Simulation summary

TiPt₈/Ga₂AsSb(001) Schottky contact | r2SCAN with HSE06 band edges (remark: this method failed its lab check) | Schottky barrier Φn: 0.09 eV | Schottky barrier Φp: 0.32 eV
NbO on AlN(000-1) | r2SCAN with HSE06 band edges (remark: this method failed its lab check) | Schottky barrier Φn: 1.84 eV | Schottky barrier Φp: 3.77 eV
V₃Rh/GaN(101̄0) Schottky contact | r2SCAN with HSE06 band edges (remark: this method failed its lab check) | Schottky barrier Φn: 0.64 eV | Schottky barrier Φp: 2.51 eV
Sr-terminated SrZrO₃(101)–Au(001) interface | r2SCAN+rVV10 with HSE06 band edges | Schottky barrier Φn: 2.59 eV
TaC/β-Ga₂O₃(100) Schottky contact | r2SCAN with HSE06 band edges (remark: this method failed its lab check) | Schottky barrier Φn: 0.04 eV | Schottky barrier Φp: 4.14 eV
ScNiGa₂/c-BN(110) Schottky contact | r2SCAN with HSE06 band edges (remark: this method failed its lab check) | Schottky barrier Φn: 2.11 eV | Schottky barrier Φp: 3.67 eV
(101)-oriented NiSi contact on (111)-oriented silicon, with antimony substituted for silicon at the interface, 1.95×10¹⁴ cm⁻² | r²SCAN (remark: an idealized interface; this method failed its lab check) | electron barrier height: 0.41 eV | Schottky barrier height to p-type material, φBp: 0.37 eV
P-6m2 TaN(10-10) on Pm-3m SrTiO3(100) | r2SCAN+rVV10 with HSE06 band edges (remark: this method failed a lab check: a barrier's change between two metals on one substrate) | Schottky barrier Φn: 0.19 eV | Schottky barrier Φp: 3.15 eV